Crystal; Symmetry; System; Theory; WF [eV]
Ge4IrPt; -; (110) slab, ~8 Å thick, outermost Ir replaced by Co; optB88-vdW; 4.84
AuSn (110) surface; Pm-3m; 9.9 Å thick film; DFT-LDA; 4.59
NiTi2W (110) surface; P4/mmm; 4.4 Å thick film; r2SCAN+rVV10; 4.41
RhRu5 (11-20) surface; P-6m2; 6.7 Å thick film; DFT (PBEsol); 4.57
YNi4P2; P42/mnm; (001) surface, 7.1 Å film; MVS; 4.22
AgAl (0001) surface; P6_3/m; 9.4 Å thick film; AM05; 4.03
C2InSc4Sn (11-20) surface; P-6m2; 5.0 Å thick film; DFT (PBEsol); 3.37
AgPd2Zn6 (10-10) surface; P-62m; 19.2 Å thick film; vdW-DF-C09; 4.17